Calculated properties

ordered Cd0.25Zn0.75O (space group P-4m2, #115) (ε = +1% along [001], all other strain components zero) was studied in r2SCAN, where its elastic strain energy equals 0.656 meV/atom and its uniaxial stress σ (positive in tension) equals 1.637 GPa.
Within LDA, rhombohedral dibismuth tritelluride (space group R-3m, #166) ([11-20] axis strained uniaxially by +3%) is found to have an elastic strain energy of 4.329 meV/atom and a uniaxial stress σ (positive in tension) of 1.394 GPa.
Within AM05, CsRb2NbSe3Te (space group Cm) (+3% uniaxial strain along [010], other dimensions held) is found to have an elastic strain energy of 1.641 meV/atom and a uniaxial stress σ (positive in tension) of 0.466 GPa.
Within r²SCAN+D3(BJ), zincblende magnesium selenide ((111)-plane biaxial strain: +2.4%) is found to have an elastic strain energy of 8.425 meV/atom and a direction-averaged in-plane stress σip (positive for tension) of 2.132 GPa.